Simulation summary

Sr₂SiS₈O₂₈ (P2₁/c, #14) | r2SCAN shifted to the HSE06 gap | refractive index at long wavelengths 1.56 | electronic permittivity 2.44 | refractive index at 589 nm 1.57 | birefringence at long wavelengths 0.004 | birefringence at 589 nm 0.004 | Abbe number 78
GdYO2Br2 (P4mm) | r2SCAN+rVV10 shifted to the HSE06 gap | refractive index at long wavelengths 1.98 | electronic permittivity 3.94 | refractive index at 589 nm 2.02 | birefringence at long wavelengths 0.086 | birefringence at 589 nm 0.091 | Abbe number 39
ScAgTe₂ (P2/m, #10) | r2SCAN+rVV10 shifted to the HSE06 gap | refractive index at long wavelengths 3.19 | electronic permittivity 10.2 | refractive index at 589 nm 3.85 | birefringence at long wavelengths 0.041 | birefringence at 589 nm 0.480 | onset of direct absorption at 1 per μm 1.65 eV
Cd₂SrK₂Se₄ (C2/m, #12) | r2SCAN+rVV10 shifted to the HSE06 gap | refractive index at long wavelengths 2.21 | electronic permittivity 4.91 | refractive index at 589 nm 2.39 | birefringence at long wavelengths 0.041 | birefringence at 589 nm 0.033 | onset of direct absorption at 1 per μm 2.35 eV
IrSeI (C2/m) | r2SCAN+rVV10 shifted to the HSE06 gap | refractive index at long wavelengths 3.26 | electronic permittivity 10.6 | refractive index at 589 nm 4.27 | birefringence at long wavelengths 0.564 | birefringence at 589 nm 1.009 | onset of direct absorption at 1 per μm 1.78 eV
C₈H₂₂Br₂Si₃ (C2/c, #15) | r2SCAN+rVV10 shifted to the HSE06 gap | refractive index at long wavelengths 1.70 | electronic permittivity 2.88 | refractive index at 589 nm 1.73 | birefringence at long wavelengths 0.097 | birefringence at 589 nm 0.107 | Abbe number 35
BaSnF6 (R-3m) | r2SCAN shifted to the HSE06 gap | refractive index at long wavelengths 1.50 | electronic permittivity 2.24 | refractive index at 589 nm 1.50 | birefringence at long wavelengths 0.023 | birefringence at 589 nm 0.024 | Abbe number 91
CaAsP (C2, #5) | r2SCAN shifted to the HSE06 gap | refractive index at long wavelengths 3.39 | electronic permittivity 11.5 | refractive index at 589 nm 3.89 | birefringence at long wavelengths 0.588 | birefringence at 589 nm 0.508 | onset of direct absorption at 1 per μm 1.25 eV
PuBiLi₂O₆ (R3̄, #148) | r2SCAN shifted to the HSE06 gap | refractive index at long wavelengths 2.58 | electronic permittivity 6.64 | refractive index at 589 nm 3.36 | birefringence at long wavelengths 0.096 | birefringence at 589 nm 0.630 | onset of direct absorption at 1 per μm 2.11 eV
MoCaSrRaO₆ (F4̄3m, #216) | r2SCAN shifted to the HSE06 gap | refractive index at long wavelengths 2.13 | electronic permittivity 4.54 | refractive index at 589 nm 2.21 | Abbe number 18 | onset of direct absorption at 1 per μm 3.84 eV | calculated onset above band gap 0.39 eV
VIn₂Te₄ (P3̄m1, #164) | r2SCAN+rVV10 shifted to the HSE06 gap | refractive index at long wavelengths 3.02 | electronic permittivity 9.09 | refractive index at 589 nm 3.26 | birefringence at long wavelengths 0.325 | birefringence at 589 nm 0.199 | onset of direct absorption at 1 per μm 1.19 eV
V₂TiK₃O₈ (C2/m, #12) | r2SCAN+U shifted to the HSE06 gap | refractive index at long wavelengths 2.09 | electronic permittivity 4.38 | refractive index at 589 nm 2.97 | birefringence at long wavelengths 0.162 | birefringence at 589 nm 1.825
Fe₂Li₃HP₄O₁₄ (P1̄, #2) | r2SCAN+U shifted to the HSE06 gap | refractive index at long wavelengths 1.62 | electronic permittivity 2.62 | refractive index at 589 nm 1.63 | birefringence at long wavelengths 0.044 | birefringence at 589 nm 0.047 | Abbe number 63
MnMgSiO₅ (P1̄, #2) | r2SCAN+U shifted to the HSE06 gap | refractive index at long wavelengths 2.08 | electronic permittivity 4.31 | refractive index at 589 nm 2.17 | birefringence at long wavelengths 0.142 | birefringence at 589 nm 0.167 | Abbe number 15
ZnCuP₂O₇ (P1̄, #2) | r2SCAN shifted to the HSE06 gap | refractive index at long wavelengths 1.72 | electronic permittivity 2.95 | refractive index at 589 nm 1.74 | birefringence at long wavelengths 0.117 | birefringence at 589 nm 0.136 | Abbe number 40
TaYON₂ (P1, #1) | r2SCAN shifted to the HSE06 gap | refractive index at long wavelengths 2.68 | electronic permittivity 7.19 | refractive index at 589 nm 2.86 | birefringence at long wavelengths 0.161 | birefringence at 589 nm 0.214 | Abbe number 11